Calculated properties

We ran rev-vdW-DF2 on the reaction AlH3* → AlH2* + H* on Pt(111) and found that its Al-H distance in the transition state (breaking bond) is 2.48 Å, its magnitude of the transition state's imaginary frequency (rigid slab) is 239 cm-1, its net Bader charge on the adsorbate in the transition state is 1.38 e and its zero-point correction to the forward barrier is -0.04 eV. When the reaction AlH3* → AlH2* + H* on Al-terminated Ni2Al3(10-11) is calculated with rev-vdW-DF2, the Al-H distance in the transition state (breaking bond) is 2.89 Å, the magnitude of the transition state's imaginary frequency (rigid slab) is 369 cm-1, the net Bader charge on the adsorbate in the transition state is -1.33 e and the zero-point correction to the forward barrier is -0.07 eV.